RPBE//rev-vdW-DF2 predicts that CHC(C)OH on Rh(211) (remark: the same calculation in rev-vdW-DF2 missed its lab check) has a formation energy w.r.t. CH4(g) + H2O(g) + H2(g) of 4.09 eV.

r2SCAN predicts that a Ga atom (bonded to 4 O; 3.33 Å from the defect) at interstitial H (charge -1; as H on metal; nearest metals In at 1.8 Å, Ga at 2.7 Å, In at 2.9 Å, Ga at 3.3 Å and Ga at 3.7 Å) in a-InGaZnO (In:Ga:Zn = 2:2:1) (remark: such values missed their lab check; a learned potential made the glass; usually not the lowest form at this charge; includes a lasting rearrangement of the glass) has a NQCC C_Q for Ga-71 of 13.4 MHz and an asymmetry parameter η of the electric field gradient tensor of 0.41.

r2SCAN+rVV10 predicts that ZrO2 (Pca2₁) doped with Ge at 6.25% of the cation sublattice ((001)-oriented film at +2% epitaxial strain, biaxial, one Zr30Ge2O64 special quasirandom structure, uniform switching in which polar layers become spacers and vice versa) has a mean anion displacement relative to the cations of 0.403 Å and an effective anion charge averaged over the switching path of -1.85 e.

r2SCAN+rVV10 with HSE06 band edges predicts that interstitial Zn in zinc-blende InP [F-43m] (in the growth that favours it most, with chemical potentials relative to the elements of 0 eV for Zn) (remark: a lower state may be missing; not checked against measurements) has a charge-state +2 formation energy (EF at the VB maximum) of -0.12 eV and a defect formation energy E^f for a mid-gap Fermi level of 1.30 eV.

PBEsol predicts that diffusion of the Ir self-interstitial in bulk CsCl-type IrAl (remark: not checked against measurements) has an activation energy for migration of 0.61 eV.

r2SCAN predicts that an O vacancy with added S near the interface of amorphous Al2O3 on amorphous InGa3Zn2O8 (0.3 Å into the amorphous InGa3Zn2O8 from interface 1) (remark: one site in one model; a metastable level in HSE06; the glass itself may hold the carrier; includes a wider rearrangement of the stack; the same calculation in HSE06 missed its lab check) has a (+2/+1) charge transition level above the a-InGa3Zn2O8 VBM of 1.23 eV and a (+1/0) charge transition level above the a-InGa3Zn2O8 VBM of 0.14 eV.

DD-RSH-CAM gives an As_N center in orthorhombic Si2ON2 (disilicon dinitride oxide) [Cmc21, orthorhombic] (remark: this charge state isn't settled) a d_min(As–Si), q = -3 of 2.18 Å and an As dopant offset from the lattice site at q = -3 of 2.22 Å.

PBE0-D3(BJ) on r2SCAN+rVV10 geometries predicts that one CO molecule in amorphous SiO2 of low density (at one cell's lowest site, centred 3.34 Å from the nearest atom of the undisturbed glass, closest contact C to O 3.10 Å) (remark: not checked against measurements; the glass is a bond-switching model) has an E(host + dissolved gas) − E(host) − E(free gas) of -0.32 eV.

PBEsol predicts that a Ge_Si center in hexagonal TaSi2 (tantalum disilicide) [P6222, hexagonal] (remark: not checked against measurements) has a formation energy above that of the most favorable Ge site, at the Ta-rich extreme where the formation energy of a native defect falls to zero of 0.00 eV, a formation energy above that of the most favorable Ge site, at the Si-rich extreme where the formation energy of a native defect falls to zero of 0.00 eV and a formation energy above that of the most favorable Ge site, for chemical potentials at the middle of their allowed range of 0.00 eV.

ωB97M-V//ωB97X-D3(BJ) predicts that the reaction MoCl2(NH2)(g) + e⁻ → MoCl(NH2)⁺(g) + Cl⁻(g) + e⁻ (remark: not checked against measurements) has a thermochemical threshold at 0 K of 8.30 eV.

LAK on r2SCAN geometries predicts that an O atom (neighbours Ga at 1.86 Å (which has 3 O), Zn at 1.93 Å (4 O), In at 2.15 Å (5 O); 2.1 Å from the defect) at an O vacancy (charge 0; the missing O was bonded to 3 Ga; nearest metals Ga at 1.7 Å, Ga at 1.9 Å, Ga at 2.4 Å, Ga at 2.8 Å and Zn at 3.3 Å) in amorphous InGaZnO4 (cooled at 3 K/ps) (remark: such values missed their lab check; a learned potential made the glass) has an electric quadrupole coupling constant C_Q of the O-17 nucleus of 4.68 MHz and an asymmetry parameter η of the electric field gradient tensor of 0.31.

rev-vdW-DF2 gives NO adsorbed on Si-terminated Mo3Si(110) (remark: this method missed its lab check on binding energies) a ΔG_ads (harmonic approximation, 200 °C, 10 Pa) of -1.15 eV, a ΔG_ads (harmonic approximation, 300 °C, 10 Pa) of -0.92 eV and a ΔG_ads (harmonic approximation, 400 °C, 10 Pa) of -0.68 eV.